{"formula": "Ti₅W", "sg": "Cmmm, no. 65", "xc": "HISS", "density of states within about 0.4 eV of the Fermi energy [states/eV per atom]": 0.703}
{"formula": "ZrTi₃Fe₂As₃", "sg": "Amm2, no. 38", "xc": "HSE06", "density of states within about 0.4 eV of the Fermi energy [states/eV per atom]": 0.371, "DOS spin polarization near EF [%]": -14.42, "maximum local spin moment [μB]": 2.831}
{"formula": "Cr₄N", "sg": "Fdd2, no. 43", "case": "(0 1 0) surface plane, 4.6 Å thick layer", "xc": "PBEsol+DMFT", "max. long-lived d moment (PM state) [μB]": 1.755, "largest unscreened (instantaneous) d-shell local moment [μB]": 2.608}
{"formula": "InGa3Se3S", "sg": "R3m", "case": "Al substituting for Ga (next to 1 Ga and 3 S), 1 in 12", "xc": "N12", "remark": "doubtful: it includes the strain energy of another functional's geometry", "substitution energy E_sub [eV]": -0.2}
{"formula": "Cd₄ZnTe₅", "sg": "I-4, no. 82", "case": "(1 0 0) surface plane, 5.1 Å thick layer", "xc": "PBEsol", "surface energy σ [J m⁻²]": 0.4}
{"formula": "Mg₆InBi₅", "sg": "P-1, no. 2", "case": "(0 1 0) surface plane, 13.1 Å thick layer", "xc": "BEEF-vdW", "density of states within about 0.2 eV of the Fermi energy [states/eV per atom]": 0.318}
{"formula": "Ba₃MgAg₂", "sg": "P4/mmm, no. 123", "xc": "PBEsol", "E_form [eV/atom]": -0.1}
{"formula": "La5Pb3Se", "sg": "P63/mcm", "case": "neutral Xe interstitial, 36-atom cell", "xc": "HSE12", "density of states within about 0.4 eV of the Fermi energy [states/eV per atom]": 0.501}
{"formula": "RbKMn2Cl6", "sg": "Cmmm", "xc": "HSE06", "remark": "doubtful: it includes the strain energy of another functional's geometry", "alloy formation enthalpy from the P4/mbm parent compounds KMnCl₃ and RbMnCl₃ [meV per atom]": 1.788}
{"formula": "Mg2ZnSi", "case": "(010) film, about 8 Å thick (on the ordered crystal's own axes), with Cd for the outermost Mg", "xc": "BEEF-vdW", "vacuum work function [eV]": 4.6}
{"formula": "Co₂PtPd", "sg": "P4/mmm, no. 123", "xc": "vdW-DF2", "density of states within about 0.2 eV of the Fermi energy [states/eV per atom]": 1.134, "DOS spin polarization near EF [%]": -69.75, "maximum local spin moment [μB]": 1.835}
{"formula": "Zr₃RhGa₅", "sg": "P31m, no. 157", "case": "neutral V_{Ga} center (9-fold site), calculated in a cell of 27 atoms", "xc": "r2SCAN+rVV10", "density of states within about 0.4 eV of the Fermi energy [states/eV per atom]": 0.365}
{"formula": "Hf2WTiC4", "sg": "R3m", "case": "O substituting for C (next to 3 Hf and 3 W), 1 in 16", "xc": "HSE06", "density of states within about 0.4 eV of the Fermi energy [states/eV per atom]": 0.160}
{"formula": "RhNi4", "sg": "I4/m", "case": "(110) surface, 4.0 Å film", "xc": "HSE06", "remark": "doubtful: the cells may be in different spin or electronic states, so their differences needn't come from the stated change", "net magnetic moment μ [μB per atom]": 1.0}
{"formula": "FeCu₄Se₂S₂", "sg": "Fmm2, no. 42", "xc": "r2SCAN", "E_form [eV/atom]": -0.3}
{"formula": "K₄Pd₂H₆BrCl", "sg": "Imm2, no. 44", "xc": "LDA", "theoretical bandgap energy [eV]": 2.1}
{"formula": "Pt₃Cu₁₇AuZn₃", "sg": "C2, no. 5", "xc": "r2SCAN", "density of states within about 0.4 eV of the Fermi energy [states/eV per atom]": 0.328}
{"formula": "YbZnSn", "sg": "P63mc", "case": "(10-10) surface, 4.0 Å film", "xc": "r2SCAN+SOC", "remark": "doubtful", "vacuum work function [eV]": 3.8}
{"formula": "HfTiGe", "sg": "I4/mmm, no. 139", "xc": "PBEsol", "volume [Å³/atom]": 17}
{"formula": "La₃Rh₂CuIn₃", "sg": "P31m, no. 157", "case": "neutral La_{In} center, 27-atom supercell, elemental reference states", "xc": "PBEsol", "formation enthalpy [eV]": 0.7}
{"formula": "MoSn₅", "sg": "I4/mcm, no. 140", "xc": "PET-OMat-S (machine-learned potential)", "Hill shear modulus [GPa]": 37.61, "Hill-averaged Young's modulus [GPa]": 96.48, "elastic stiffness constant C11 [GPa]": 134.4, "elastic stiffness constant C12 [GPa]": 34.17, "elastic stiffness constant C13 [GPa]": 46.93, "elastic stiffness constant C33 [GPa]": 142.9}
{"formula": "RbCl₂F", "sg": "P4/mmm, no. 123", "case": "neutral V_{Cl} center, calculated in a cell of 32 atoms", "xc": "PBEsol", "M_tot per cell [μB]": 1}
{"formula": "GaBr₂", "case": "(001)-oriented film, ca. 10 Å thick", "xc": "r2SCAN+rVV10", "theoretical bandgap energy [eV]": 3.3}
{"formula": "Ba₂Cu₄SnSb₃", "sg": "P-4m2, no. 115", "case": "neutral V_{Sb} center (5-fold site), 30-atom supercell, elemental reference states", "xc": "r2SCAN+SOC", "remark": "doubtful: it includes the strain energy of another functional's geometry", "formation enthalpy [eV]": 2.9}
{"formula": "avogadrite (KBF4)", "sg": "Pnma", "case": "(100) surface, 13.0 Å film", "xc": "r2SCAN", "IP [eV]": 8.4}
{"formula": "Zr2Zn3", "sg": "Fdd2", "case": "(100) surface, 6.9 Å film", "xc": "HSE12s", "remark": "doubtful: it includes the strain energy of another functional's geometry", "surface energy σ [J m⁻²]": 1.7}
{"formula": "Zr₂S₃Se", "sg": "C2/m, no. 12", "case": "Te_{Se} center, on 1 of 6 sublattice sites", "xc": "LDA", "theoretical max. energy gap near EF [eV]": 0.355, "theoretical energy gap between occupied and unoccupied states [eV]": 0.355}
{"formula": "In₂GaP₂As", "sg": "Pm, no. 6", "case": "neutral V_{In} center (site 2 of 4), 24-atom supercell, elemental reference states", "xc": "PBEsol", "formation enthalpy [eV]": 3.8}
{"formula": "V₃Mo₂Ru", "sg": "P4/mmm, no. 123", "case": "Mn_{Ru} center, on 1 of 4 sublattice sites", "xc": "r2SCAN", "density of states within about 0.4 eV of the Fermi energy [states/eV per atom]": 0.627}
{"formula": "Cd₂ZnSe₃", "sg": "P3m1, no. 156", "case": "(11-20) surface plane, 6.3 Å thick layer", "xc": "r2SCAN", "EA [eV]": 3.9}
{"formula": "Cu₄Zr₂Te₅S", "sg": "Cm, no. 8", "xc": "PBEsol", "volume [Å³/atom]": 23}
{"formula": "Y₂SeSTe", "sg": "Imm2, no. 44", "xc": "r2SCAN", "Hill shear modulus [GPa]": 24.31, "Hill-averaged Young's modulus [GPa]": 62.00, "alloy formation enthalpy from the Immm parent compounds Y₂Se₂Te and Y₂S₂Te [meV per atom]": 11.67, "Poisson's ratio (Hill)": 0.275, "longitudinal wave speed cL in a polycrystal [km/s]": 4.210, "polycrystalline shear wave velocity [km/s]": 2.344}